Calculated properties

Task: estimate the PBEsol result for Li4Sn2Se3STe2 in P1 (remark: doubtful).
Answer: effective mass of electrons 0.51 m₀

Q: What does PBEsol give for Al2C in P-3m1?
A: The out-of-plane (c-axis) ρλ product is 15.81 10⁻¹⁶ Ω m².

Task: estimate the HSEsol result for Cs2AuCl in Fm-3m.
Answer: bulk elastic modulus 15 GPa

Task: estimate the MACE-MPA-0 (machine-learned potential) result for LaAuS2 in Pmma.
Answer: volume 25.1 A^3/atom

Q: What does HSE06 give for La3FeBi in R3m (+1% biaxial strain in the (0001) plane)?
A: The volume is 29.6 A^3/atom.

Task: estimate the PBEsol result for CsKMg2As2 in P4mm.
Answer: effective mass of electrons 0.14 m₀

Q: What does HSE06 give for CaMgCd2O4 in Cmmm?
A: The crystal density is 5.954 g cm⁻³, the average nearest-neighbor distance ⟨d_NN⟩ is 2.253 Å, the a-axis length is 6.545 Å, the unit-cell edge length b is 9.194 Å, the c-axis lattice parameter is 3.274 Å and the mean Mg–neighbor distance (6 nearest neighbors) is 2.224 Å.

Task: estimate the HSE06 result for K2TeBr4I2 in I4/m.
Answer: calculated band gap 2.35 eV

Experimentally, AgAlO2 (orthorhombic β, Pna21) has a band gap of 2.95 eV.
Q: What does r²SCAN+D3(BJ)-ATM give for silver aluminate (AgAlO2) in P6_3/mmc?
A: The calculated band gap is 1.92 eV.

Q: What does r²SCAN give for Cs2K3NaH4F2 in C2 ((001) plane strained biaxially by +0.5%)?
A: The volume is 23.5 A^3/atom.

Task: estimate the SevenNet-0 (machine-learned potential) result for YZn2SbO6 in R3.
Answer: second-order elastic constant C44 58.26 GPa, Voigt-Reuss-Hill Poisson ratio ν_VRH 0.324, longitudinal sound speed in the polycrystalline material 6.125 km s⁻¹, speed of sound (shear waves, polycrystal) 3.129 km s⁻¹ and Debye temperature from elastic wave velocities 451.6 K

Q: What does HSE06 give for Ca4GeSe5 in I4?
A: The calculated band gap is 2.84 eV.